{"formula": "Si (silicon)", "case": "Pt_Si-Bi_Si associate, net spin 1 μB at charge 0 and 0 μB at charge -1, in a metastable form at charge -1", "xc": "HISS", "remark": "the spin is unsure; this method missed its lab check", "transition level above valence band (0/-1) [eV]": 1.06, "transition level below conduction band (0/-1) [eV]": 0.36}
{"formula": "antiparallel CdI2-type ZnBr2 bilayer, sliding path from AbC AcB stacking to AbC BaC stacking", "case": "sites lettered from the bottom, anions in capitals", "xc": "rev-vdW-DF2", "remark": "not checked against measurements", "lattice constant (fixed at the lone layer's) [Å]": 3.744, "change in the electrostatic potential step (vacuum above minus below) [mV]": -12.7, "switchable 2D polarization (half the magnitude of the change in the vertical dipole per area) [pC/m]": 0.056, "2D elastic constant C11 of one layer [N/m]": 39.6, "2D elastic constant C12 of one layer [N/m]": 15.3}